Simulation summary

MACE-MPA-0+D3(BJ) (machine-learned potential) run on trigonal Mo₃S₃Se₂Te (No. 156), neutral S vacancy (VS) (site 2 of 3), 36-atom cell, chemical potentials of the pure elements finished: formation enthalpy = 3.3 eV
rVV10 run on monoclinic Sn₃O₄ (tin oxide) (No. 14) finished: cell parameter a = 8.290 Å, b-axis lattice constant = 4.961 Å, c = 5.875 Å